DFT results

r2SCAN gives Ga2AlSb3 (space group I-4m2, #119) a mean electron effective mass of 0.05 electron masses.